DFT results

formula; symmetry; case; functional; result
GeO2Pb; #8; at 2 GPa; rev-vdW-DF2; volume 16 Å³ per atom
Pb5STe4; R3m; -; DFT (PBE); "density 5.925 g/cm3; mean nearest-neighbor separation 3.017 Å; lattice parameter a 4.486 Å; lattice parameter c 76.16 Å; average nearest-neighbor distance at the 4-coordinate Pb site 3.148 Å"